DFT results

Within r2SCAN+rVV10, monoclinic Ag<sub>3</sub>Al<sub>2</sub>O<sub>6</sub>Sc (#12) (remark: doubtful: it includes the strain energy of another functional's geometry) is found to have an energy relative to the composition-weighted average of AgAlO<sub>2</sub> and AgScO<sub>2</sub> in their R-3m forms of 28.49 meV atom⁻¹.